DFT results

Task: estimate the HISS result for a regular C-C bond with added Cl near the interface of SiO2 on the polar faces of 4H-SiC (model 4) (1.1 Å into the 4H-SiC from interface 1, the Si face, (0001), of 4H-SiC against SiO2) (remark: one site in one model; a metastable level in HSE06; the passivant doesn't stay bonded at the defect; the defect moves or rebonds away from this site; the same calculation in HSE06 missed its lab check).
Answer: (+1/0) charge transition level above the VBM of 4H-SiC 1.54 eV